{"compound": "Ga₂S₂Se₂Zn", "space_group": "C2, monoclinic", "method": "HSE06", "average volume per atom [Å³ per atom]": 22.7}
{"compound": "PdNiGe", "space_group": "P4/nmm", "system": "-1% uniaxial strain along [001]", "method": "PBEsol", "average volume per atom [Å³ per atom]": 13.2}
{"compound": "AlCu₂Mg₈Zn", "space_group": "P422, tetragonal", "method": "LDA", "average DOS within approximately ±0.4 eV of the Fermi level [states/eV per atom]": 0.346, "energy relative to the composition-weighted average of Mg₄CuZn and Mg₄CuAl in their I422 forms [meV atom⁻¹]": 1.948}
{"compound": "Ti3In", "space_group": "P4/mmm", "method": "SCAN", "average DOS within approximately ±0.2 eV of the Fermi level [states/eV per atom]": 1.354, "mean carrier speed at the Fermi energy [10⁵ m/s]": 2.379}
{"compound": "HfSnS2Se2", "space_group": "Cm", "system": "-3% uniaxial strain along [001]", "method": "r2SCAN+D3(BJ)", "strain-induced change in total energy [meV atom⁻¹]": 6.846, "uniaxial stress (+ tensile, − compressive) [GPa]": -3.026}
{"compound": "CdHgZn2S4", "space_group": "Cm", "system": "at 2 GPa", "method": "r2SCAN", "remark": "without LO-TO splitting", "highest-frequency Γ mode without LO–TO splitting [cm⁻¹]": 330}
{"compound": "S₂Si", "space_group": "Cc, monoclinic", "method": "PBEsol", "crystal density [g/cc]": 2.225, "average nearest-neighbor distance [angstrom]": 2.136, "length of lattice vector a [angstrom]": 5.819, "lattice parameter b [angstrom]": 9.797, "c [angstrom]": 9.661, "β (conventional cell) [°]": 91.40, "measured": "S2Si (orthorhombic, Ibam): density 2.04 g/cm³"}
{"compound": "Rh₅Sc", "space_group": "Cmmm, orthorhombic", "method": "r2SCAN", "average volume per atom [Å³ per atom]": 14.5}
{"compound": "BiSb3S4F4", "space_group": "Pm", "method": "LDA", "ΔE_f [eV/atom]": -1.26}
{"compound": "NaHSe", "space_group": "P21/m", "method": "PBEsol", "average volume per atom [Å³ per atom]": 18.8}
{"compound": "V3Te2", "space_group": "I4/mmm", "method": "rVV10", "C33 [GPa]": 68.39, "C44 [GPa]": 9.73, "VRH Poisson's ratio": 0.307}
{"compound": "B₇Bi₃P₂Sb₂", "space_group": "R3m, rhombohedral", "method": "SevenNet-l3i5 (machine-learned potential)", "remark": "without LO-TO splitting", "highest-frequency Γ mode without LO–TO splitting [cm⁻¹]": 731}
{"compound": "A-Gd₂O₃", "system": "biaxially strained by -3.6% in the (10-10) plane", "method": "PET-OMat-S (machine-learned potential)", "lowest zone-center optical phonon frequency (negative if imaginary) [cm⁻¹]": 105.2}
{"compound": "HfSSe₅Zr₂", "space_group": "Cm, monoclinic", "method": "HSE06+D3", "energy relative to the composition-weighted average of HfZr₂Se₆ and HfZr₂S₆ in their P-31m forms [meV atom⁻¹]": 0.868}
{"compound": "BiGa₃Se₄Te₂", "space_group": "Cm, monoclinic", "method": "r2SCAN+rVV10", "crystal density [g/cc]": 5.952, "average nearest-neighbor distance [angstrom]": 2.522, "length of lattice vector a [angstrom]": 19.91, "lattice parameter b [angstrom]": 3.995, "c [angstrom]": 6.964, "β (conventional cell) [°]": 94.72}
{"compound": "AlIn₂N₄Y", "space_group": "P-42m, tetragonal", "method": "r2SCAN", "low-frequency dielectric constant": 11.3}
{"compound": "AgAl₂AsSe₂", "space_group": "I-4m2, tetragonal", "method": "r2SCAN+SOC", "ΔE_f [eV/atom]": -0.68}
{"compound": "K5AuO2Te", "space_group": "P4/mmm", "method": "TASK", "CBM effective mass [m_e]": 1.03}
{"compound": "LuO₂", "space_group": "C2/m, monoclinic", "method": "r2SCAN", "K_0 [GPa]": 174}
{"compound": "SrCaTe6", "space_group": "P-4", "method": "PBEsol", "m_h* (harmonic average over directions) [m_e]": 0.594, "G_VRH [GPa]": 19.42, "polycrystalline Young's modulus (Hill) [GPa]": 49.56, "C11 [GPa]": 54.85, "C12 [GPa]": 35.10}
{"compound": "InSiTe3", "space_group": "P-31m", "method": "LDA", "average volume per atom [Å³ per atom]": 29.4}
{"compound": "BiOTe", "space_group": "I4/mmm, tetragonal", "system": "at the lattice parameters of BiSeO", "method": "HSE06", "remark": "doubtful", "calculated VBM–CBM gap [eV]": 0.24}
{"compound": "Fe₂GeSn", "space_group": "P4/mmm, tetragonal", "method": "r2SCAN", "remark": "without LO-TO splitting", "highest-frequency Γ mode without LO–TO splitting [cm⁻¹]": 295}
{"compound": "CMoNNb", "space_group": "R3m, rhombohedral", "system": "at the lattice parameters of NbZrCN", "method": "TM", "calculated VBM–CBM gap [eV]": 0.00}
{"compound": "MgSc₈ZnZr₂", "space_group": "I4/mmm, tetragonal", "method": "MACE-MPA-0 (machine-learned potential)", "lowest zone-center optical phonon frequency (negative if imaginary) [cm⁻¹]": 73.79}
{"compound": "As₃Ga₄InSb₂", "space_group": "R3m, rhombohedral", "method": "LAK", "average DOS within approximately ±0.2 eV of the Fermi level [states/eV per atom]": 0.016}
{"compound": "CoSn₂", "space_group": "I4/mcm, tetragonal", "method": "SCAN+rVV10", "average DOS within approximately ±0.4 eV of the Fermi level [states/eV per atom]": 0.491}
{"compound": "Co₂PbSn₃", "space_group": "Fmm2, orthorhombic", "method": "PET-OMat-S (machine-learned potential)", "Debye temperature from elastic constants [K]": 264.3}
{"compound": "B₂GeMgN₄", "space_group": "I-42m, tetragonal", "system": "external pressure of 4 GPa", "method": "PBEsol", "calculated VBM–CBM gap [eV]": 3.05}
{"compound": "CSi₇", "space_group": "Pmm2, orthorhombic", "system": "uniaxial strain ε = +2.4% along [010]", "method": "B1WC", "average volume per atom [Å³ per atom]": 17.1}
{"compound": "CaO₄VZn", "space_group": "Imma, orthorhombic", "method": "r2SCAN+D3(BJ)-ATM", "magnetization M [μB/atom]": 0.14}
{"compound": "Au₃TaZn₂", "space_group": "P4/mmm, tetragonal", "method": "OFR2", "ΔE_f [eV/atom]": -0.17}